First-principles data

Compound & Space group & Theory & Result \\
\hline
Ca3Al2N4 & C2/m & DFT (r2SCAN) & Bader partial charge averaged over Ca sites 1.45 e; Bader partial charge averaged over Al sites 2.42 e; Bader partial charge averaged over N sites -2.30 e \\
LaRuPF & P4/nmm & DFT (r2SCAN) & main component V$_{zz}$ of the EFG tensor at La -4.11 ×10²¹ V/m²; η of the EFG at La 0.00; magnitude of C$_Q$(La) 20.5 MHz; maximum lanthanum nuclear quadrupole resonance (NQR) frequency 4.38 MHz; main component V$_{zz}$ of the EFG tensor at Ru 2.69 ×10²¹ V/m²; η of the EFG at Ru 0.00 \\
LaPdCuP$_2$ & I-4m2, No. 119 & DFT (r2SCAN) & La 5d electron count per atom (filled states) 2.2; E$_F$-referenced center of mass of the occupied La 5d partial DOS -3.80 eV; La 4f electron count per atom (filled states) 0.2; E$_F$-referenced center of mass of the occupied La 4f partial DOS -2.36 eV; Pd 4d electron count per atom (filled states) 9.2; E$_F$-referenced center of mass of the occupied Pd 4d partial DOS -4.15 eV \\
VNiP & P-62m, No. 189 & DFT (r2SCAN) & magnetization M 0.00 μB/atom \\
TaNi$_4$Pt & F-43m, No. 216 & DFT (r2SCAN) & second-order elastic constant C$_{11}$ 416 GPa; second-order elastic constant C$_{12}$ 182 GPa; second-order elastic constant C$_{44}$ 131 GPa \\
MgPd$_2$ & I4/mmm, No. 139 & DFT (r2SCAN) & plasma frequency 6.71 eV; Fermi velocity v$_F$ (rms) 9.34 ×10⁵ m/s; product of electrical resistivity ρ and carrier mean free path λ 10.2 ×10⁻¹⁶ Ω m²; lowest plasma frequency ω$_p$ 6.68 eV; ω$_p$,max 6.73 eV; product of resistivity and electron mean free path along the most favourable axis 10.2 ×10⁻¹⁶ Ω m² \\
RbMnVI$_6$ & C2, No. 5 & r2SCAN+U+rVV10 & saturation magnetic polarisation J$_s$ 0.22 T \\
FrK2VO4 & I-42m & r2SCAN+U & magnitude of C$_Q$(O) 0.930 MHz; maximum oxygen nuclear quadrupole resonance (NQR) frequency 0.252 MHz \\